DFT results

Task: estimate the HSE result for neutral V_Sr in Sr2Cu4AsSb3 (P-4m2) (30-atom cell).
Answer: electronic DOS in a window of about ±0.4 eV centered on the Fermi energy 0.291 states/eV per atom

Task: estimate the r²SCAN result for Pb substituting for Sc in NiAs-type ScTe (P63/mmc) (1 in 24).
Answer: electronic DOS in a window of about ±0.4 eV centered on the Fermi energy 0.760 states/eV per atom

Q: What does r²SCAN give for Ru substituting for Fe (next to 4 B, 5 Co and 6 Fe) in Fe5Co3B4 (Amm2) (1 in 15)?
A: The electronic DOS in a window of about ±0.4 eV centered on the Fermi energy is 0.552 states/eV per atom, the spin polarization near EF is -48.08 %, the M_tot per cell is 45.88 Bohr magnetons and the largest on-site spin moment is 2.731 Bohr magnetons.

Q: What does r2SCAN+SOC give for TaNb2 (Cmmm)?
A: The electronic DOS in a window of about ±0.4 eV centered on the Fermi energy is 1.339 states/eV per atom.

Q: What does r²SCAN give for a neutral Ni vacancy (site 3 of 7) in CoPdNi14 (Amm2) (48-atom cell)?
A: The electronic DOS in a window of about ±0.4 eV centered on the Fermi energy is 1.125 states/eV per atom, the spin polarization near EF is -73.92 % and the largest on-site spin moment is 2.105 Bohr magnetons.

Q: What does GGA-PBEsol give for Ta2NbN3 (Amm2)?
A: The electronic DOS in a window of about ±0.4 eV centered on the Fermi energy is 0.116 states/eV per atom.

Q: What does optB88-vdW give for Cd substituting for Ga (site 7 of 7) in Ti5Ga11 (P4mm) (4.55% Cd)?
A: The electronic DOS in a window of about ±0.4 eV centered on the Fermi energy is 0.420 states/eV per atom.

Q: What does DFT-LDA give for Pt_Cu (site 3 of 4) in ordered Mg0.75Zn0.25Cu2 (Cm) (1 in 24)?
A: The electronic DOS in a window of about ±0.4 eV centered on the Fermi energy is 0.352 states/eV per atom.

Q: What does OFR2 give for Hf4C2AsS (P-6m2)?
A: The electronic DOS in a window of about ±0.4 eV centered on the Fermi energy is 0.346 states/eV per atom.

Task: estimate the r2SCAN+D3(BJ) result for neutral Ir_Sn in Sr5IrSnN2 (P4/mmm) (36-atom cell) (remark: not the ground state).
Answer: electronic DOS in a window of about ±0.4 eV centered on the Fermi energy 0.352 states/eV per atom, spin polarization near EF -7.36 %, M_tot per cell 9.43 Bohr magnetons and largest on-site spin moment 0.778 Bohr magnetons

Task: estimate the HSE result for NbO (Pm-3m).
Answer: electronic DOS in a window of about ±0.4 eV centered on the Fermi energy 0.259 states/eV per atom

Task: estimate the HSE result for neutral F_i in CsRbHgF6 (P3m1) (27-atom cell) (remark: doubtful: the cells may differ in a second way, such as a distortion that only some of them made, so their differences needn't come from the stated change).
Answer: electronic DOS in a window of about ±0.4 eV centered on the Fermi energy 0.287 states/eV per atom

Task: estimate the DFT-LDA result for Mo2V2S3Se5 (Pm).
Answer: electronic DOS in a window of about ±0.4 eV centered on the Fermi energy 0.549 states/eV per atom

Task: estimate the r²SCAN result for Li substituting for Ag (site 13 of 17) in Ag17Cu3 (P1) (1 in 34) (remark: doubtful).
Answer: electronic DOS in a window of about ±0.4 eV centered on the Fermi energy 0.239 states/eV per atom

Task: estimate the HSE result for Pd9Cu2Zn (P4/mmm).
Answer: electronic DOS in a window of about ±0.4 eV centered on the Fermi energy 0.658 states/eV per atom

Q: What does rVV10 give for N_Se in 2H-niobium diselenide (1 in 16) (remark: doubtful: the cells may differ in a second way, such as a distortion that only some of them made, so their differences needn't come from the stated change)?
A: The electronic DOS in a window of about ±0.4 eV centered on the Fermi energy is 0.708 states/eV per atom.

Task: estimate the MGGAC result for neutral V_Cu in copper thiophosphate (P-43m) (32-atom cell).
Answer: electronic DOS in a window of about ±0.4 eV centered on the Fermi energy 0.381 states/eV per atom

Task: estimate the rev-vdW-DF2 result for RhCu (P4/nmm).
Answer: electronic DOS in a window of about ±0.4 eV centered on the Fermi energy 0.985 states/eV per atom

Q: What does GGA-PBEsol give for neutral V_Ga (6-fold site) in Pt6Ga8Si (R-3) (30-atom cell)?
A: The electronic DOS in a window of about ±0.4 eV centered on the Fermi energy is 0.229 states/eV per atom.

Task: estimate the optB88-vdW result for TaSnPtS6 (P1) (remark: doubtful: the cell's symmetry or starting geometry may have kept it from a lower structure).
Answer: electronic DOS in a window of about ±0.4 eV centered on the Fermi energy 0.327 states/eV per atom

Q: What does GGA-PBEsol give for BaCaSrFeO6 (I-4) (remark: doubtful)?
A: The electronic DOS in a window of about ±0.4 eV centered on the Fermi energy is 0.530 states/eV per atom and the spin polarization near EF is -43.26 %.

Task: estimate the GGA-PBEsol result for In_Ga (site 2 of 3) in U2RuGa8 (P4/mmm) (12.5% In) (remark: not the ground state).
Answer: electronic DOS in a window of about ±0.4 eV centered on the Fermi energy 1.204 states/eV per atom, spin polarization near EF 39.30 %, M_tot per cell 3.715 Bohr magnetons and largest on-site spin moment 1.675 Bohr magnetons

Q: What does GGA-PBEsol give for Ga12Al4AsN13P2 (P3m1) (middle pair)?
A: The electronic DOS in a window of about ±0.4 eV centered on the Fermi energy is 0.044 states/eV per atom.

Task: estimate the GFN1-xTB (tight binding) result for neutral S_Ti (next to 6 S) in Ti2Pt3S5Se5 (P3m1) (45-atom cell).
Answer: electronic DOS in a window of about ±0.4 eV centered on the Fermi energy 0.684 states/eV per atom

Q: What does TM give for neutral V_Co in Mg2Co3Ga (R-3m) (24-atom cell)?
A: The electronic DOS in a window of about ±0.4 eV centered on the Fermi energy is 0.615 states/eV per atom, the spin polarization near EF is -37.95 %, the M_tot per cell is 14.65 Bohr magnetons and the largest on-site spin moment is 1.530 Bohr magnetons.

Task: estimate the BEEF-vdW result for Ge_Si in CoSi4 (I4/mmm) (1 in 20).
Answer: electronic DOS in a window of about ±0.4 eV centered on the Fermi energy 0.302 states/eV per atom

Q: What does DFT-LDA give for neutral V_Zr (6-fold site) in Zr3Ge2 (P4/mbm) (30-atom cell)?
A: The electronic DOS in a window of about ±0.4 eV centered on the Fermi energy is 0.741 states/eV per atom.

Q: What does WC give for Ni_Nb in A15 niobium-germanium (Pm-3n) (1 in 24)?
A: The electronic DOS in a window of about ±0.4 eV centered on the Fermi energy is 0.939 states/eV per atom.

Q: What does HSE give for a neutral Pd-on-Bi antisite (4-fold site) in Sr2Pd4GeBi3 (P-4m2) (30-atom cell)?
A: The electronic DOS in a window of about ±0.4 eV centered on the Fermi energy is 0.415 states/eV per atom.

Task: estimate the r2SCAN+D3(BJ)-ATM result for B_C (site 1 of 2) in V8Ga2C3N3 (P-3m1) (11.1% B).
Answer: electronic DOS in a window of about ±0.4 eV centered on the Fermi energy 0.605 states/eV per atom

Q: What does HSE give for MgCr4S8 (R-3m)?
A: The electronic DOS in a window of about ±0.4 eV centered on the Fermi energy is 0.257 states/eV per atom, the spin polarization near EF is 78.16 % and the largest on-site spin moment is 2.973 Bohr magnetons.

Task: estimate the OFR2 result for a neutral Si interstitial in BaPd6Si4 (P-6m2) (33-atom cell).
Answer: electronic DOS in a window of about ±0.4 eV centered on the Fermi energy 0.396 states/eV per atom